initially bare amorphous Al$_2$O$_3$ slab with 0.9 O/nm² removed and 2 Br added in place of each, 1.11 nm² cell / HSE06//r2SCAN+rVV10 (remark: a rebuilt layer, which a real surface needn't reach; one patch of a glass that a learned potential made) / shift of the vacuum level from the unmodified surface (against the potential deep in the slab): 0.65 eV
AlN (10-10) face with all top aluminum sites singly occupied by NH$_2$ and all top nitrogen sites singly occupied by hydrogen, C atom (in C5H7O2, which has no bond to the surface; bonded to H and 2 C) of reacted acetylacetone (enol) (split into C5H7O2 (with no bond to the surface) and H (on N)), coverage 1.08 per nm² / PBEsol ΔSCF on r2SCAN+rVV10 geometries (remark: its lab check passed, but had no case like this; other products may be lower) / core-level C 1s binding energy (from the vacuum level of the adsorbate-free surface, calibrated to one measured line): 288.10 eV
ordered Ga$_{0.25}$Al$_{0.75}$P (P-43m, no. 215), germanium at the aluminum position, an ordered alloy / DFT-r2SCAN / Bader charge of the Ge atom (defect charge +1): 0.79 e
vacuum-separated Hf$_{0.5}$Zr$_{0.5}$O$_2$ (101) slab containing 8 cation planes and constructed from the nonpolar orthorhombic structure (space group Pbcn), indexed on a 4.9 × 5.7 × 5.2 Å cell, Hf and Zr in alternate planes, with 2 H2O taken up on each face per 41 Å² cell / r2SCAN+rVV10 (remark: not checked against measurements; it may have no barrier to the lower form; sensitive to the arrangement of H; only metastable) / effective coordination number in cation layer 7 (counted from the face with the higher vacuum level): 6.0 / effective coordination number in cation layer 8 (counted from the face with the higher vacuum level): 5.3
ordered In$_{0.25}$Al$_{0.75}$P (P-43m, no. 215), ruthenium at the aluminum position, an ordered alloy / DFT-r2SCAN (remark: this charge state isn't settled) / distance from the Ru atom to its nearest neighbour, P (charge -1): 2.33 Å / displacement of the Ru atom from the lattice site (charge -1): 0.00 Å / distance from the Ru atom to its nearest neighbour, P (charge -2): 2.35 Å / displacement of the Ru atom from the lattice site (charge -2): 0.01 Å
layered hexagonal (held flat) Al0.75Sc0.25N with Si on 6.25% of the cation sites and compensating vacancies on 2.08% of the cation sites, clamped to the wurtzite phase's (0001) plane at -1% biaxial strain, one quasi-random Al32Sc12Si3N48 cell / DFT-r2SCAN (remark: not checked against measurements) / lattice constant a: 3.184 Å / lattice constant c: 4.580 Å
Ga$_2$O$_3$ in the amorphous phase, Ga atom (bonded to 4 O; 3.85 Å from the defect) at interstitial H (charge -1; as a hydroxyl; nearest metals Ga at 2.4 Å, Ga at 2.5 Å, Ga at 2.7 Å, Ga at 3.3 Å and Ga at 3.3 Å) / HSE06 on r2SCAN geometries (remark: such values missed their lab check; a learned potential made the glass; metals trap two of the electrons; includes a lasting rearrangement of the glass) / quadrupole coupling C_Q of ⁷¹Ga: 13.7 MHz
bare Pt(111) surface, ordered monolayer of the phosphonic acid C2H7O3P (R-PO(OH)2 → RPO3H* + ½ H2, R = ethyl), 5 molecules per nm², 1 per cell / BEEF-vdW on rev-vdW-DF2 geometries (remark: not checked against measurements; includes a rearrangement of the surface) / reaction energy per molecule (from the uncoated surface and the gas, negative if favourable): -0.31 eV